DFT results

| Compound | System | Method | Remark | Shift of the vacuum level from the unmodified surface (against the potential deep in the slab) [eV] |
|---|---|---|---|---|
| fluorinated TiO<sub>2</sub>(anatase)(101), 5.2 terminal / 5.2 bridging F per nm², with 1.7 O per nm² replaced by 2 F each | simulation cell with a 1.16 nm² cross-section parallel to the surface | rev-vdW-DF2//r2SCAN+rVV10 | a rebuilt layer, which a real surface needn't reach | 0.09 |
| HBr/GeO<sub>2</sub>(110) (rutile, 1.9 molecules nm⁻² adsorbed on the clean surface) | simulation cell with a 1.07 nm² cross-section parallel to the surface | RPBE//r2SCAN+rVV10 | sensitive to the slab's thickness | -0.19 |
| initially clean monoclinic WO<sub>3</sub>(001) with 1.8 O atoms per nm² replaced by S | simulation cell with a 1.08 nm² cross-section parallel to the surface | HSE06//r2SCAN+rVV10 | - | -0.49 |
| a rearranged form of fluorinated α-Al2O3(1-102), with terminal F and bridging F, after replacing 4.9 O per nm² by 2 F each | 1.22 nm² cell | RPBE//r2SCAN+rVV10 | a rebuilt layer, which a real surface needn't reach | 0.93 |
| originally adsorbate-free bixbyite Y<sub>2</sub>O<sub>3</sub>(111) following oxygen-to-bromine exchange (4.6 O removed per nm², 2 Br added per O removed) | simulation cell with a 1.94 nm² cross-section parallel to the surface | HSE06//r2SCAN+rVV10 | a rebuilt layer, which a real surface needn't reach | 1.51 |
| initially clean Ge(100)-p(2×2) with buckled dimers after adsorption of 12.5 N atoms per nm² | simulation cell with a 1.28 nm² cross-section parallel to the surface | rev-vdW-DF2//r2SCAN+rVV10 | a rebuilt layer, which a real surface needn't reach; r2SCAN+rVV10 missed its lab check on level shifts | 0.07 |
| 4H-SiC(000-1) with one H on each top C atom, after adsorbing 1.0 O per nm² | simulation cell with a 0.98 nm² cross-section parallel to the surface | r2SCAN+rVV10 | a rebuilt layer, which a real surface needn't reach; on the hexagonally stacked one of this polytype's two terraces; this method missed its lab check on level shifts | 0.40 |
| initially bare tetragonal SrTiO3(001), SrO-ended, after replacing 0.8 O per nm² by S | simulation cell with a 1.21 nm² cross-section parallel to the surface | r2SCAN+rVV10 | - | 0.72 |
| GaN(0001) (0.75 ML OH and 0.25 ML H<sub>2</sub>O filling the Ga top sites) + 5.7 HCl adsorbed per nm² | simulation cell with a 1.05 nm² cross-section parallel to the surface | r2SCAN+rVV10 | a rebuilt layer, which a real surface needn't reach; the polar slab has an unscreened field; the starting surface has a lower form | 1.40 |
| initially bare Cu2O(111), after replacing 7.3 O per nm² by 2 Cl each | 1.24 nm² cell | HSE06//r2SCAN+rVV10 | a rebuilt layer, which a real surface needn't reach | 1.59 |
| initially bare Si(100), with buckled dimers (p(2×2)), after adsorbing 6.8 HBr per nm² | 1.18 nm² cell | rev-vdW-DF2//r2SCAN+rVV10 | a rebuilt layer, which a real surface needn't reach; r2SCAN+rVV10 missed its lab check on level shifts | 0.31 |
| initially bare hexagonal La2O3(0001), after replacing 1.7 O per nm² by 2 F each | 1.20 nm² cell | r2SCAN+rVV10 | - | 0.22 |
| pristine p(2×2)-reconstructed Si<sub>0.5</sub>Ge<sub>0.5</sub>(100) slab with tilted dimers after H adsorption at 4.9 per nm² | simulation cell with a 1.23 nm² cross-section parallel to the surface | RPBE//r2SCAN+rVV10 | one random arrangement of the alloy; r2SCAN+rVV10 missed its lab check on level shifts | -0.13 |
| initially bare ZrO<sub>2</sub>(-111) (monoclinic phase), 6.8 O/nm² exchanged, 2 Br in for every O out | simulation cell with a 1.33 nm² cross-section parallel to the surface | rev-vdW-DF2//r2SCAN+rVV10 | a rebuilt layer, which a real surface needn't reach | 1.49 |
| amorphous Si2N2O with 1.7 NH2, 3.4 OH and 3.4 NH per nm², after replacing 3.4 OH per nm² by Br | simulation cell with a 1.18 nm² cross-section parallel to the surface | r2SCAN+rVV10 | one patch of a glass that a learned potential made; the starting surface has a lower form | 0.26 |
| initially bare In0.5Ga0.5As(110), after adsorbing 1.4 Cl per nm² | 1.46 nm² cell | RPBE//r2SCAN+rVV10 | a rebuilt layer, which a real surface needn't reach; r2SCAN+rVV10 missed its lab check on level shifts; the alloy is an ordered stand-in | 0.30 |
| fluorinated monoclinic HfO<sub>2</sub>(001) with a bridging F coverage of 7.6 per nm², in which 3.8 O per nm² have been replaced by 2 F each | simulation cell with a 1.05 nm² cross-section parallel to the surface | rev-vdW-DF2//r2SCAN+rVV10 | the starting surface has a lower form | 1.22 |
| HCl-treated ZnO(10-10) (wurtzite, bare before treatment, 3.0 molecules adsorbed per nm²) | simulation cell with a 1.34 nm² cross-section parallel to the surface | rev-vdW-DF2//r2SCAN+rVV10 | - | 0.36 |
| HCl-modified α-MoO<sub>3</sub>(010) (1.5 molecules/nm² adsorbed on the bare surface) | simulation cell with a 1.29 nm² cross-section parallel to the surface | rev-vdW-DF2//r2SCAN+rVV10 | the slab may be too thin | -0.01 |
| hydroxylated (111) surface of MgO bearing 13.1 bridging OH groups per nm², following replacement of 9.8 of these groups per nm² with chlorine | simulation cell with a 0.92 nm² cross-section parallel to the surface | rev-vdW-DF2//r2SCAN+rVV10 | a rebuilt layer, which a real surface needn't reach | 3.23 |
| Cl adsorbed on clean diamond C(100)-2×1 with unbuckled dimers, 7.9 atoms/nm² | simulation cell with a 1.01 nm² cross-section parallel to the surface | RPBE//r2SCAN+rVV10 | r2SCAN+rVV10 missed its lab check on level shifts; r2SCAN+rVV10's magnetism here may be an artefact | 0.09 |
| O-adsorbed GaAs(110) (θ = 26.6 O/nm², initially adsorbate-free surface) | simulation cell with a 1.35 nm² cross-section parallel to the surface | HSE06//r2SCAN+rVV10 | a rebuilt layer, which a real surface needn't reach; r2SCAN+rVV10 missed its lab check on level shifts | -0.03 |
| a rearranged form of amorphous SiO2 with free OH, after adsorbing 5.5 HF per nm² | 1.45 nm² cell | rev-vdW-DF2//r2SCAN+rVV10 | a rebuilt layer, which a real surface needn't reach; one patch of a glass that a learned potential made | 0.55 |
| clean (110) surface of InP following HCl adsorption to a coverage of 6.1 molecules/nm² | simulation cell with a 1.47 nm² cross-section parallel to the surface | HSE06//r2SCAN+rVV10 | a rebuilt layer, which a real surface needn't reach; r2SCAN+rVV10 missed its lab check on level shifts | 1.69 |